Compound & Symmetry & Case & Theory & Remark & Formation energy [eV] \\
\hline
Ti$_4$MoAl$_3$ & P4/mmm & Al$_\text{Mo}^{0}$, 32-atom host supercell, chemical potentials taken from the elemental phases & r²SCAN+D3(BJ)-ATM & - & 0.20 \\
Zr4GaSnN2 & P-6m2 & neutral Sn vacancy, 32-atom cell, from the pure elements & HSE & doubtful: it includes the strain energy of another functional's geometry & 2.18 \\